First-principles data

| Crystal | Symmetry | System | Functional | Remark | net magnetization [μ_B/atom] | experimental value |
|---|---|---|---|---|---|---|
| VSn3S7Se | P3m1 | +2% biaxial strain in the (0001) plane | HSE06 | - | 0.1 | - |
| Co₈MoNb₂Ti | P4̄m2 | +2% biaxial strain in the (100) plane | r2SCAN | doubtful | 1.1 | - |
| Sn₂CoMnO₆ | R3 | -1.2% biaxial strain in the (0001) plane | PBE | - | 0.2 | - |
| PdNi | Pm3̄m | - | PBE | - | 0.5 | - |
| gupeiite (Fe₃Si) | - | - | MS2 | - | 1.0 | saturation moment per atom 1.27 μB (D0_3, 6.5 K, bulk, prepared at 800 C) |
| Mn₂HfSr₃O₉ | P4/mmm | - | LAK | not the ground state | 0.4 | - |
| Li2MnSiO4 | Fmm2 | - | PBEsol | - | 0.0 | - |
| T′-CuNd₂O₄ | I4/mmm | -1% biaxial strain in the (001) plane | PBE | - | 0.8 | - |
| AgNi₂Co₂ | R3̄m | - | PBEsol | - | 0.9 | - |
| NiCoIr₁₀Mg₄B₄ | P4/m | - | LDA | - | 0.1 | - |
| NiCo₂Fe₃ | P4/mmm | - | PBEsol | - | 2.1 | - |
| FeAl | Pm-3m | +1% biaxial strain in the (001) plane | PBE | - | 0.4 | - |
| V₃NbO₈ | Cm | - | PBE | - | 0.3 | - |
| MnFePt6 | I4/mmm | - | PBEsol | - | 0.0 | - |
| FeMn₂AuO₄ | Pmmm | - | PBEsol | - | 1.4 | - |
| Pb2TiTaO6 | P4/mmm | +0.5% uniaxial strain along [100] | TPSS | doubtful | 0.1 | - |